Q: What does RPBE//r²SCAN+rVV10 give for the etch step (*Si)2SiF2 + HF(g) → (*Si)SiF3 + *SiH (HF breaking the Si-Si back bond; once the site has reacted with 1 F2) on Si(100)-(2×1) surface with every surface dimer terminated by one F per atom (lateral cell area of 1.18 nm²) (remark: not checked against measurements)?
A: The ΔE_ads before reaction (negative if bound) is 0.08 eV and the energy of reaction, separated reactants to product is -0.76 eV.